Computed values

At the N12 level, orthorhombic CdHg₂SSe₂ (space group Cmc2₁, orthorhombic) shows an energy of formation of -0.28 eV/atom. At the r2SCAN+D3(BJ) level, monoclinic ordered GaGeTe₀.₅S₀.₅ (space group P2/m, monoclinic) shows an energy of formation of -0.40 eV/atom.